crystal & space group & system & functional & remark & result \\
\hline
reaction CoHCl(g) + e⁻ → CoCl⁺(g) + H⁻(g) + e⁻ & - & - & r²SCAN-D4//ωB97X-D3(BJ) & not checked against measurements & 0 K thermochemical threshold energy 10.64 eV \\
bond scission of adsorbed C$_2$H$_5$ that gives C$_2$H$_4$* and H* on platinum (111) & - & - & harmonic transition-state theory on RPBE//rev-vdW-DF2 & - & log₁₀ of the forward rate constant k$_f$ (s⁻¹) at 200 °C 4.8; log₁₀ of the forward rate constant k$_f$ (s⁻¹) at 300 °C 6.1; log₁₀ of the forward rate constant k$_f$ (s⁻¹) at 400 °C 7.1; log10 of the reverse reaction rate per site in s⁻¹ at unit coverages and 300 °C 5.4 \\
amorphous AlN & - & one H2O molecule, at one cell's lowest site, centred 1.83 Å from the nearest atom of the undisturbed glass, closest contact H to N 1.36 Å & PBE0-D3(BJ) on r²SCAN+rVV10 geometries & not checked against measurements; a learned potential made the glass; bonds of the glass change; for the intact gas, which may also react with the glass & gas insertion energy E$_{ins}$ (w.r.t. the free gas, negative for binding) 2.75 eV \\
gas-phase negative ion formation via e⁻ + CH$_2$I → CHI + H⁻ & - & - & PBE0-D3(BJ)//ωB97X-D3(BJ) & not checked against measurements; a ground state's spin is unsure & 0 K thermochemical threshold energy 3.97 eV \\
free-standing rutile (P42/mnm) TiO$_2$(001) slab with 12 cation layers & - & bare surfaces & PBEsol on r²SCAN+rVV10 geometries & not checked against measurements & surface energy (mean of both faces) 1.3 J/m^2; absolute difference in E$_{vac}$ between the top and bottom surfaces 0.02 eV \\
fluorine substituting for oxygen in amorphous InGaZnO$_4$ with a low density of 5.24 g/cm³ & - & O site, d(Zn–O) = 1.86, 1.89 Å and d(In–O) = 2.05 Å in the defect-free cell & DFT-r2SCAN & a learned potential made the glass; not checked against measurements; one site in one model & ΔE$_{rxn}$ of O vacancy filling (½F$_2$ reference, charge 0 → +1, E$_F$ = E$_C$, negative when favored) -4.41 eV; ΔE$_{rxn}$ of O vacancy filling (½F$_2$ reference, charge +2 → +1, E$_F$ = E$_C$, negative when favored) -4.41 eV \\
substitutional Hf on the W site in freestanding 2H-WS$_2$ monolayer & - & - & dielectric-dependent range-separated hybrid r²SCAN & such values missed their lab check & E(0/−1) - E$_{VBM}$ 1.15 eV; E$_{CBM}$ - E(0/−1) 1.77 eV; position of the 0/-1 defect transition level relative to E$_{vac}$ -5.28 eV; E(−1/−2) - E$_{VBM}$ 2.19 eV; E$_{CBM}$ - E(−1/−2) 0.74 eV; position of the -1/-2 defect transition level relative to E$_{vac}$ -4.24 eV \\
bixbyite In$_2$O$_3$ & Ia-3 & S-on-O substitution ($\mathrm{S_{O}}$), charge +1, spin 1/2, about C1 symmetry, nucleus: S with 4 In at 2.36 to 2.81 Å and 1 O at 2.38 Å, part of the defect and with the most spin & DFT-HSE06 & this charge is never the stable one; the isotropic part lacks core polarization & isotropic hyperfine parameter a for ³³S 68.7 MHz; uniaxial hyperfine constant (A∥ − a)/2 of sulfur-33 44.0 MHz \\
OH/NH-covered β-Si$_3$N$_4$(0001), with 6.0 OH nm⁻² and 6.0 NH nm⁻² & - & reaction O-H* + Mo(MeCp)(CO)2(NO) → O-Mo(CO)2(NO)* + MeCpH (Mo(MeCp)(CO)2(NO) = dicarbonyl(methylcyclopentadienyl)(nitrosyl)molybdenum), 1.50 nm² supercell, gas pressure 10 Pa & transition-state theory on rev-vdW-DF2//r²SCAN+rVV10 & this method missed its lab check on sticking probabilities; a higher saddle may lie on the way; an unconfirmed saddle; the slab has a lower form & log10 of the site-normalised net rate (s⁻¹) at 150 °C, parallel reactions not considered -12.2; log10 of the site-normalised net rate (s⁻¹) at 250 °C, parallel reactions not considered -10.3; log10 of the site-normalised net rate (s⁻¹) at 350 °C, parallel reactions not considered -8.9; log10 of the site-normalised net rate (s⁻¹) at 450 °C, parallel reactions not considered -7.9 \\
atomic O adsorbed on Rh(211) & - & - & optB88-vdW//rev-vdW-DF2 & the same calculation in rev-vdW-DF2 missed its lab check & formation energy ΔE$_f$ with respect to gaseous H$_2$O and H$_2$ 0.03 eV \\
monoclinic HfO$_2$ & P2$_1$/c & N-on-O substitution ($\mathrm{N_{O}}$), at the O site with 3 Hf neighbors (average distance 2.08 Å), spin moment 0 μB in the +1 charge state and 1 μB in the 0 charge state & HISS & one charge is never the lowest (negative U); a lower electronic state was found; such values missed their lab check & relaxation energy in charge state +1, from the equilibrium geometry of charge state 0 2.53 eV \\
Ta$_2$C & P-3m1 & Si-on-C substitution ($\mathrm{Si_{C}}$) & optB86b-vdW on r²SCAN geometries & not checked against measurements & heat of solution of silicon (references: bulk Si, diamond-phase carbon) 4.04 eV \\
bare (110) face of tungsten & - & (cyclopentadienyl)tris(dimethylamido)hafnium adsorbed on a full inhibitor layer of 1-hexyne (bound by BuCCH → C6H9* + ½ H2; 5.4 per nm²), 1.48 nm² supercell, gas pressure 10 Pa & transition-state theory on optB88-vdW//r²SCAN+rVV10 & not checked against measurements; with estimated vibrations & log10 of the equilibrium fractional coverage by the intact molecule at 250 °C, ignoring reactions -8.1 \\
amorphous In-Ga-Zn-O (In:Ga:Zn = 1:1:2) & - & O atom (bonded to 1 In, 1 Ga and 2 Zn at 1.82 to 2.54 Å), defect-free quenched configuration #6 & HSE06 on r²SCAN geometries & such values missed their lab check; a learned potential made the glass; the sign means little, as η is near 1 & ¹⁷O quadrupole coupling C_Q (eQV_zz/h) -3.04 MHz \\
polar orthorhombic HfO$_2$ (space group 29) with cation-site Y at 6.25% and compensating O vacancies on 1.56% of the O sublattice & - & zero pressure, single Hf$_{30}$Y$_2$O$_{63}$ SQS realization, lowest switching path found with all atoms free to move independently, 32 f.u. & DFT-PBEsol & not checked against measurements & energy barrier for polarization reversal 50.5 meV per formula unit \\
second intermediate in the aqueous cleavage of the B-N bond of B(OH)2-NHBH2 (a cluster model of boron nitride) by water (helped by H3PO4) & - & 3 further explicit waters, etchant at 1 mol/L, associative path; at this point: adduct & B3LYP-D4/C-PCM & - & B–N(leaving group) distance 1.736 Å \\